Calculated properties

Crystal; Symmetry; Functional; Result
Ga23O27N5; P1; r²SCAN; "electron density-of-states effective mass 0.26 m_e; effective density of states for electrons at room temperature 3.3e+18 cm⁻³; energy separation to the next conduction band 0.70 eV; effective mass of a hole (m*h) 1.0 m_e; hole DOS mass mdh 2.8 m_e; effective density of states in the valence band at room temperature 1.2e+20 cm⁻³"
byströmite (magnesium antimonate); -; r²SCAN; "electron density-of-states effective mass 0.31 m_e; effective density of states for electrons at room temperature 4.3e+18 cm⁻³; energy separation to the next conduction band 1.97 eV; effective mass of a hole (m*h) 1.6 m_e; hole DOS mass mdh 1.6 m_e; effective density of states in the valence band at room temperature 4.9e+19 cm⁻³"
piemontite (Ca₂MnAl₂Si₃O₁₂(OH)); -; r2SCAN+U; "electron density-of-states effective mass 7.5 m_e; effective density of states for electrons at room temperature 5.2e+20 cm⁻³; gap to the next-higher conduction band in the same spin channel 0.10 eV; effective mass of a hole (m*h) 43 m_e; hole DOS mass mdh 14 m_e; effective density of states in the valence band at room temperature 1.4e+21 cm⁻³"
Dy1 Rb3 Se6 Y2; C2/m, No. 12; r2SCAN+rVV10; "electron density-of-states effective mass 1.4 m_e; effective density of states for electrons at room temperature 3.9e+19 cm⁻³; energy separation to the next conduction band 0.32 eV; effective mass of a hole (m*h) 0.75 m_e; hole DOS mass mdh 1.4 m_e; effective density of states in the valence band at room temperature 4.4e+19 cm⁻³"
Ce2SiO4Te; Pbcm; r2SCAN+U; "electron density-of-states effective mass 25 m_e; effective density of states for electrons at room temperature 3.1e+21 cm⁻³; gap to the next-higher conduction band in the same spin channel 0.00 eV; energy offset to the CBM of the other spin channel 0.76 eV; effective mass of a hole (m*h) 2.6 m_e; hole DOS mass mdh 3.7 m_e"
RbHSeO4; P212121; r²SCAN; "electron density-of-states effective mass 0.64 m_e; effective density of states for electrons at room temperature 1.3e+19 cm⁻³; energy separation to the next conduction band 0.52 eV; hole DOS mass mdh 33 m_e; effective density of states in the valence band at room temperature 4.7e+21 cm⁻³; ΔE(VB1–VB2) 0.00 eV"
Ba1 Cr2 La2 O9 Ti1; Cmmm, No. 65; r2SCAN+U; "electron density-of-states effective mass 10 m_e; effective density of states for electrons at room temperature 8.1e+20 cm⁻³; gap to the next-higher conduction band in the same spin channel 0.08 eV; effective mass of a hole (m*h) 4.2 m_e; hole DOS mass mdh 5.4 m_e; effective density of states in the valence band at room temperature 3.1e+20 cm⁻³"
C₂₀H₂₂CuO₄; P1̄, No. 2; r2SCAN+rVV10; "electron density-of-states effective mass 12 m_e; effective density of states for electrons at room temperature 1.1e+21 cm⁻³; gap to the next-higher conduction band in the same spin channel 0.38 eV; energy offset to the CBM of the other spin channel 0.38 eV; effective mass of a hole (m*h) 12 m_e; hole DOS mass mdh 7.0 m_e"